First-principles data

gas-phase dissociation MoO2(OMe) → MoO(OMe) + O / CCSD(T)//ωB97X-D3(BJ) (remark: not checked against measurements; some of this molecule's thresholds have a large triples correction) / bond dissociation energy (BDE) at 0 K 6.40 eV
IGZO [No. 10], gallium self-interstitial, Ga and Zn ordered in rows, charge +2, spin 1/2, about Cs symmetry, nucleus: Ga with 5 O at 1.86 to 2.03 Å, 4.85 Å from the atom with the most spin / DD-PBE0 on HSE06 geometries (remark: this charge is never the stable one) / e²qQ/h for ⁶⁹Ga -20.1 MHz / Voronoi spin population of the atom 0.004 electrons